NbBeB (space group P-6m2), plane: (0 0 1), along: 1 0 0 / r2SCAN / ideal strength τ_max for (001)[100] shear 47.9 GPa / shear strain at maximum shear stress 30 %